Simulation summary

## amorphous HfO₂ with 6.7 OH/nm², reaction O-H* + HfCp(NMe2)3 → O-Hf(C5H5)(NMe2)2* + HNMe2 (HfCp(NMe2)3 = (cyclopentadienyl)tris(dimethylamido)hafnium) at a full inhibitor layer of 1-octanethiol (bound by OctSH + OH* → C8H17S* + H2O; 4.2 per nm²), less one molecule per cell,, 1.19 nm² surface unit cell, gas-phase pressure of 10 Pa
transition-state theory on rev-vdW-DF2//r²SCAN+rVV10 results
remark: not checked against measurements; a spectator ligand has slipped on or left its metal; a surface atom is drawn up, over an unknown barrier; from a constrained structure, not a true saddle; one patch of a glass that a learned potential made; the separated products may be too high; the top may be a constrained point on the way into the layer; with estimated vibrations
log10(net TOF / s⁻¹) at 150 °C, without competing reactions: -26.0
log10(net TOF / s⁻¹) at 250 °C, without competing reactions: -22.4
log10(net TOF / s⁻¹) at 350 °C, without competing reactions: -19.9